First-principles data

Calculations on the initial uptake of MoCl5 after the inhibitor acetic acid (100 Pa; a layer with a one-molecule gap in each cell wherever it stays) on bare W(110) vs. amorphous Si$_3$N$_4$ (4.3 nm⁻² NH$_2$, 4.3 nm⁻² NH) (precursor at 10 Pa) with transition-state theory on rev-vdW-DF2//r²SCAN+rVV10 (no better than guessing on published processes) (remark: this method missed its lab check on sticking probabilities; first steps on ideal surfaces, not a film's selectivity; one patch of a glass that a learned potential made; the limits are for a further step that takes 1 s or no time; the slab has a lower form; this approach missed its lab check on selectivity; uptake on Si3N4 is rough; uptake on W(110) is rough) yield a log10 uptake-rate ratio, W(110) over Si$_3$N$_4$, at 250 °C (lower bound) of -5.5, a log10 uptake-rate ratio, W(110) over Si$_3$N$_4$, at 400 °C (lower bound) of -7.0, a maximum log10 ratio of uptake rates, W(110) over Si$_3$N$_4$, at 250 °C (upper bound) of 0.7 and a maximum log10 ratio of uptake rates, W(110) over Si$_3$N$_4$, at 400 °C (upper bound) of -2.5.